DFT results

## PbLaAgSe3 (P21/m)
DFT (r2SCAN) results
formation energy: -1.20 eV per atom

## Mg<sub>2</sub>Pb<sub>2</sub>SSe<sub>3</sub> (P4mm), +3% (110) biaxial strain
M06-SX results
calculated smallest direct gap: 1.824 eV

## ordered Hg<sub>0.5</sub>Zn<sub>0.5</sub>S (P6<sub>3</sub>mc), fixed HgZnSe<sub>2</sub> cell
DFT-PBEsol results
elastic constant C44: 20.55 GPa
Poisson's ratio (Hill average): 0.227
longitudinal speed of sound in a polycrystal: 3.376 km/s
transverse speed of sound in a polycrystal: 2.006 km/s
elastic Debye temperature: 224.5 K

## Hf-Ir compound HfIr (P4/mmm)
MACE-MPA-0 (machine-learned potential) results
elastic constant C44: 64.91 GPa
Poisson's ratio (Hill average): 0.395
longitudinal speed of sound in a polycrystal: 3.606 km/s
transverse speed of sound in a polycrystal: 1.500 km/s
elastic Debye temperature: 194.9 K

## zinc zirconate (I4/mcm)
DFT-PBEsol results
remark: doubtful
hole mass (harmonic mean over directions): 1.082 m_e

## TeO2Br2 (P4/mmm)
mBEEF results
formation energy: -0.57 eV per atom

## HNiSe<sub>2</sub> (Pmn2<sub>1</sub>)
rev-vdW-DF2 results
density of states within about 0.2 eV of the Fermi level: 0.284 states/eV per atom

## Zn-Sc-Pd compound Zn<sub>2</sub>ScPd<sub>3</sub> (P4/mmm)
LDA (VWN) results
density of states within about 0.2 eV of the Fermi level: 0.311 states/eV per atom